DFT results

When FeCoNi2 (Cmcm) is calculated with DFT-PBEsol, the mean spin polarisation of a current that phonons alone scatter is 86 %, the largest spin polarisation along any direction of a current that phonons alone scatter is 89 %, the size of the mean spin polarisation of a current that phonons alone scatter is 86 % and the phonon-limited resistivity at 300 K along the best direction is 2.40 μΩ cm.
When Co2GaGe (Fm-3m) is calculated with DFT-PBEsol, the mean spin polarisation of a current that phonons alone scatter is 5 %, the largest spin polarisation along any direction of a current that phonons alone scatter is 5 %, the size of the mean spin polarisation of a current that phonons alone scatter is 5 % and the phonon-limited resistivity at 300 K along the best direction is 12.17 μΩ cm.
When Co7Pt6 (R-3m) is calculated with DFT-PBEsol, the mean spin polarisation of a current that phonons alone scatter is 93 %, the largest spin polarisation along any direction of a current that phonons alone scatter is 94 %, the size of the mean spin polarisation of a current that phonons alone scatter is 93 % and the phonon-limited resistivity at 300 K along the best direction is 8.70 μΩ cm.
We ran DFT-PBEsol on Fe8Co2Ga (C2/m) and found that its mean spin polarisation of a current that phonons alone scatter is 87 %, its largest spin polarisation along any direction of a current that phonons alone scatter is 90 %, its size of the mean spin polarisation of a current that phonons alone scatter is 87 % and its phonon-limited resistivity at 300 K along the best direction is 11.52 μΩ cm.
When Fe2CoNi8 (C2/m) is calculated with DFT-PBEsol, the mean spin polarisation of a current that phonons alone scatter is 96 %, the largest spin polarisation along any direction of a current that phonons alone scatter is 97 %, the size of the mean spin polarisation of a current that phonons alone scatter is 96 % and the phonon-limited resistivity at 300 K along the best direction is 2.18 μΩ cm.
We ran DFT-PBEsol on Co5Ni7 (Cmmm) and found that its mean spin polarisation of a current that phonons alone scatter is 93 %, its largest spin polarisation along any direction of a current that phonons alone scatter is 96 %, its size of the mean spin polarisation of a current that phonons alone scatter is 93 % and its phonon-limited resistivity at 300 K along the best direction is 1.95 μΩ cm.
When LaNi4Pd8 (I4/mmm) is calculated with DFT-PBEsol, the mean spin polarisation of a current that phonons alone scatter is 70 %, the largest spin polarisation along any direction of a current that phonons alone scatter is 72 %, the size of the mean spin polarisation of a current that phonons alone scatter is 70 % and the phonon-limited resistivity at 300 K along the best direction is 11.14 μΩ cm.
When NiPd3 (I4/mmm) is calculated with DFT-PBEsol, the mean spin polarisation of a current that phonons alone scatter is 59 %, the largest spin polarisation along any direction of a current that phonons alone scatter is 62 %, the size of the mean spin polarisation of a current that phonons alone scatter is 59 % and the phonon-limited resistivity at 300 K along the best direction is 4.23 μΩ cm.
When Fe5Co4Al (R3m) is calculated with DFT-PBEsol, the mean spin polarisation of a current that phonons alone scatter is 88 %, the largest spin polarisation along any direction of a current that phonons alone scatter is 90 %, the size of the mean spin polarisation of a current that phonons alone scatter is 88 % and the phonon-limited resistivity at 300 K along the best direction is 4.91 μΩ cm.
We ran DFT-PBEsol on FeNi2 (I41/amd) and found that its mean spin polarisation of a current that phonons alone scatter is 96 %, its largest spin polarisation along any direction of a current that phonons alone scatter is 98 %, its size of the mean spin polarisation of a current that phonons alone scatter is 96 % and its phonon-limited resistivity at 300 K along the best direction is 2.31 μΩ cm.
When FeIr8 (I4/mmm) is calculated with DFT-PBEsol, the mean spin polarisation of a current that phonons alone scatter is 7 %, the largest spin polarisation along any direction of a current that phonons alone scatter is 9 %, the size of the mean spin polarisation of a current that phonons alone scatter is 7 % and the phonon-limited resistivity at 300 K along the best direction is 13.07 μΩ cm.